DFT results

Formula; Method; Ideal work of separation (W_sep) [J m-2]; Minimum distance across the interface d_min [angstrom]; Interfacial dipole shift [eV]
ilmenite-type CaSnO3 (01-12)/tetragonal CuGaSe2 (101); r2SCAN+rVV10; 0.737; 1.90; -1.51